- hydroxylated wz-ZnO(10-10) surface bearing 3.0 terminal and 3.0 bridging OH plus 3.0 H2O per nm², reaction O-H* + AlMe3 → O-AlMe2* + CH4 (first ligand exchange), 1.34 nm² cell: r²SCAN+rVV10 new Al-O bond length in the product 1.88 Å